Q: What does HSE06 trap levels in a Markov noise model with charge-sheet steps give for threefold F in HfO2, 4 nm on 1.205 nm of SiO2 with a dipole of +0.4 V?
A: The log₁₀ RTN (µV) is 2.42.

Task: estimate the r²SCAN+rVV10 result for ZrSiS$_{4}$ (space group P$\bar{1}$, triclinic).
Answer: volume per atom 22.4 A^3/atom

Q: What does r²SCAN+rVV10 give for ThSn$_{2}$O$_{4}$ (space group I4/mmm, tetragonal)?
A: The magnetic moment per atom is 0.00 Bohr magnetons per atom.

Q: What does r²SCAN give for Nd$_{3}$YTi$_{4}$O$_{14}$ (space group R$\bar{3}$m, rhombohedral)?
A: The density is 5.75 g/cc and the E$_{hull}$ (compound itself excluded from the hull) is 35 meV/atom.

Task: estimate the HSE06+D3 result for CdInIO$_{6}$ (space group P4$_{2}$nm, tetragonal).
Answer: magnetic moment per atom 0.00 Bohr magnetons per atom

Task: estimate the r²SCAN+rVV10 result for a (100)-oriented surface of KPd$_{3}$H (space group Pm$\bar{3}$m, cubic).
Answer: surface energy γ 0.89 J/m^2

Q: What does r²SCAN give for YAgPb (space group P$\bar{6}$2m, hexagonal)?
A: The magnetic moment per atom is 0.00 Bohr magnetons per atom.

Q: What does r²SCAN give for Rh$_{6}$BeSn$_{5}$B (space group P$\bar{6}$2m, hexagonal)?
A: The volume per atom is 16.3 A^3/atom.

Q: What does DD-RSH-CAM with spin-orbit coupling give for Cs$_{2}$CaI$_{4}$ (space group I4/mmm, tetragonal)?
A: The calculated minimum direct energy gap less the fundamental gap with the dielectric-dependent range-separated hybrid DD-RSH-CAM is 0.00 eV.

Task: estimate the r²SCAN+rVV10 result for NiS$_{2}$ (space group Fd$\bar{3}$m, cubic).
Answer: magnetic moment per atom 0.00 Bohr magnetons per atom

Q: What does r²SCAN give for CsNa$_{3}$BaO$_{3}$ (space group Imm2, orthorhombic)?
A: The volume per atom is 19.5 A^3/atom.

Q: What does GGA-PBEsol give for doped AlSb (3e16 cm⁻³, 1.4 µm thick)?
A: The ΔE vs. binaries is 0.0 meV/atom.

Q: What does r²SCAN give for a (0001)-oriented surface of Lu$_{5}$Ir$_{3}$ (space group P6$_{3}$/mcm, hexagonal) (another cut of the same face)?
A: The surface energy γ is 1.20 J/m^2.

Task: estimate the r²SCAN result for Mg3PN (space group Pnma).
Answer: volume per atom 14.4 A^3/atom

Q: What does r²SCAN give for the diamond C(111):F surface (ε = +1%)?
A: The ionization energy I is 7.99 eV and the electron affinity is 3.68 eV.

Q: What does optB86b-vdW give for PbOF (space group C2/c, monoclinic)?
A: The ΔE$_{f}$ is -1.61 eV per atom.